Simulation summary

When Ti₄AuSiC₂ (space group P6̄m2, #187) is calculated with r2SCAN, the Bader volume averaged over Ti sites is 9.2 Å^3, the Bader volume averaged over Au sites is 23.6 Å^3, the Bader volume averaged over Si sites is 20.7 Å^3 and the Bader volume averaged over C sites is 12.8 Å^3.
When Ba₄In₂N (space group I4₁/amd, #141) is calculated with r2SCAN, the Bader volume averaged over Ba sites is 30.6 Å^3, the Bader volume averaged over In sites is 50.3 Å^3 and the Bader volume averaged over N sites is 19.4 Å^3.
We ran r²SCAN+rVV10 on C₁₁H₈ClN₃O (space group P1̄, #2) and found that its average QTAIM charge of C is 0.38 e, its average QTAIM charge of H is 0.14 e, its average QTAIM charge of O is -1.23 e, its average QTAIM charge of N is -1.29 e and its average QTAIM charge of Cl is -0.25 e.
When AgAu₅ (space group Cm, #8) is calculated with r2SCAN, the width of the energy range where the principal components of Re ε differ in sign is 0.00 eV and the avg. Im ε_inter for λ from 800 to 2500 nm is 10.